Simulation summary

[r²SCAN] Ga2O3 in the amorphous phase, Ga atom (bonded to 5 O; to 4 O without the defect; 3.66 Å from the defect) at an O vacancy holding two H (charge +2; as one H on metal and a hydroxyl; the missing O was bonded to 3 Ga; nearest metals Ga at 1.7 Å, Ga at 2.1 Å, Ga at 2.9 Å, Ga at 3.3 Å and Ga at 3.4 Å) (remark: such values missed their lab check; a learned potential made the glass): ⁷¹Ga quadrupolar coupling constant C_Q = -26.3 MHz, asymmetry parameter of the nuclear quadrupole interaction = 0.14
[r²SCAN on r²SCAN+rVV10 geometries] HfAl2O5 glass, one N2 molecule, lowest-energy site in one cell, centered 0.67 Å from the nearest atom of the pristine glass, shortest contact N–Al 2.02 Å (remark: not checked against measurements; a learned potential made the glass; bonds of the glass change; for the intact gas, which may also react with the glass): gas insertion energy E_ins (w.r.t. the free gas, negative for binding) = 1.01 eV
[r²SCAN on HSE06 geometries] hafnon (hafnium(IV) silicate), vanadium incorporated on the hafnium sublattice, charge -1, spin 1, about Cs symmetry, nucleus: O with 1 Si at 1.62 Å, 1 V at 2.01 Å and 1 Hf at 2.20 Å, 2.01 Å from the atom with the most spin (remark: in a test radical the isotropic part was over 25% off the all-electron value): ¹⁷O isotropic hyperfine coupling constant = 2.48 MHz, anisotropic part b of the ¹⁷O hyperfine interaction (A∥ = a_iso + 2b) = -0.78 MHz
[PBEsol on HSE06 geometries] wurtzite gallium mononitride, Sc_Ga-Mn_Ga pair, charge 0, spin 2, about Cs symmetry, nucleus: Ga with 4 N at 1.93 to 1.96 Å, 3.22 Å from the atom with the most spin, mean of 2 alike (remark: the isotropic part lacks core polarization): isotropic hyperfine parameter a(⁶⁹Ga) = 24.0 MHz, axial hyperfine coupling constant b of ⁶⁹Ga (with A∥ = a + 2b) = 1.69 MHz
[HSE06] MgO (space group Fm-3m), N on O's site next to a vacancy of Mg, charge 0, spin 1/2, about Cs symmetry, nucleus: O with 6 Mg at 1.96 to 2.16 Å, 3.24 Å from the atom with the most spin (remark: this charge is never the stable one): ¹⁷O HFC principal value Aii (lowest in magnitude) = -1.53 MHz, principal component of A(¹⁷O) with the second-largest magnitude = -1.58 MHz, largest-magnitude principal value of the ¹⁷O hyperfine tensor = -7.76 MHz, A_iso^core(¹⁷O) = 1.51 MHz
[r²SCAN+rVV10] (101)-oriented alpha-cristobalite SiO2 with 4.9 Q3 Si-OH surface sites per nm², band of the O-H stretch of weakly hydrogen-bonded OH bonded to Mg and Si (one mode per cell) at the reacting site after the step Mg-O-H* + HfCl4 → Mg-O-HfCl3* + HCl (earlier: MgCp2 binds at O-H and loses Cp as CpH, then H2O replaces the grafted group's Cp with OH, releasing CpH), in-plane cell area of 1.6 nm² (remark: such values missed their lab check in r2SCAN+rVV10; the product may have lower forms; rough for a hydrogen-bonded group): Morse-estimated fundamental ν01 = 3380 cm^-1
[harmonic transition-state theory on rev-vdW-DF2] (CH3)2NNH2* dissociation into N(CH3)2* and NH2* on Rh(111) with 9.9 preadsorbed CO per nm², in-plane cell area 1.01 nm² (remark: this method missed its lab check on clean surfaces' barriers; the surface itself rearranges; the layer rearranges into a higher form than its reference, and a lower one may exist; the saddle is mainly another motion than the bond's breaking; may be too fast, as any rise to the separated fragments isn't counted): log10 of the rate constant of the forward reaction in s⁻¹ at 200 °C = -2.7, log10 of the rate constant of the forward reaction in s⁻¹ at 300 °C = 0.3, log10 of the rate constant of the forward reaction in s⁻¹ at 400 °C = 2.4
[RPBE//r²SCAN+rVV10] initially bare Si-Co-Si-trilayer-terminated CoSi2(111) after adsorption of 3.6 Br per nm², reaction Br(g) → Br(surface), surface area of 1.10 nm² per cell (remark: not checked against measurements): ΔEr averaged over coverage from 0 to this value = -2.30 eV
[r²SCAN] tetragonal (P42/nmc) ZrO2 with Al on 6.25% of the cation sites and Cl on 3.12% of the anion sites, stress-free, one quasi-random Zr30Al2O62Cl2 cell (remark: the same calculation in r2SCAN+rVV10 missed its lab check): ΔE relative to the polar Pca2_1 phase = 5.2 meV per formula unit
[ωB97M-V//ωB97X-D3(BJ)] gas-phase dissociation Cr(CO)4(NMe3) → Cr(CO)3(NMe3) + CO (remark: not checked against measurements): bond dissociation energy at 0 K = 1.30 eV
[HSE06 on r²SCAN geometries] amorphous In-Ga oxide (In:Ga = 1:5), O atom (bonded to 1 In and 2 Ga at 1.81 to 2.05 Å), defect-free, quenched sample 4 (remark: such values missed their lab check; a learned potential made the glass): ¹⁷O quadrupole coupling constant (C_Q) = 6.22 MHz
[a mean-field microkinetic model on rev-vdW-DF2 (worse than guessing on published processes)] thermal ALD of CoSi on Co/Si-terminated CoSi(100) from CoCp2, then Si2H6, doses: 10 Pa for 2 s then 100 Pa for 10 s, with 5 s purges (remark: this model missed its lab check; growth from the precursor alone may be false; the model has no sink for the precursor's carbon, so any that stays limits growth; no growth of CoSi, with solid C favoured; that may be false, as this functional puts deposition too far uphill): net areal density of Co atoms added per cycle at 200 °C = 0.00 atoms/nm², net areal density of Si atoms added per cycle at 200 °C = 0.00 atoms/nm²
[PW6B95-D3(BJ)//ωB97X-D3(BJ)] gaseous Cu(NH2)2I (remark: spin-contaminated): S–T gap (E_triplet − E_singlet) = 14.0 kJ mol⁻¹
[r²SCAN on a learned potential's geometries] one oxygen atom introduced into the amorphous Cu50Zr50 structure, mean value for the set of cells (remark: a learned potential made the glass; too high, as those sites weren't relaxed in DFT): median energy of its other sites above the most stable = 1.79 eV
[r²SCAN] amorphous multicomponent oxide with In, Ga and Zn cations in a mole ratio of 3:2:1, O atom (bonded to 3 In and 1 Ga at 2.13 to 2.26 Å), undefected host, quenched structure no. 3 (remark: such values missed their lab check; a learned potential made the glass): ¹⁷O quadrupole coupling constant (C_Q) = 2.53 MHz, asymmetry parameter of the nuclear quadrupole interaction = 0.84
[optB86b-vdW on r²SCAN geometries] orthorhombic nickel monosilicide (NiSi) (space group Pnma), La_Si, element-rich limits at μi = μi(pure element) or where a vacancy formation energy reaches zero, other compounds neglected (remark: not checked against measurements; may not be converged with the cell's size): heat of solution of bulk lanthanum at the Ni-rich limit = 1.33 eV, heat of solution of bulk lanthanum at the Si-rich limit = 2.31 eV